crystal; case; method; remark; vertical level above valence band of 4H-SiC (charge -1 to 0) [eV]; relaxation energy after the vertical transition (charge -1 to 0) [eV]; mass-weighted displacement ΔQ between the charge states (0/-1) [amu^½ Å]
C on Si's site near the interface of nitrided SiO2 on the polar faces of 4H-SiC; 3.2 Å into the 4H-SiC from interface 1, the Si face, (0001), of 4H-SiC against nitrided SiO2, at a site bonded to 4 C; DFT-HSE06; "one site in one model; this method missed its lab check; includes rebonding"; 2.12; 0.61; 4.8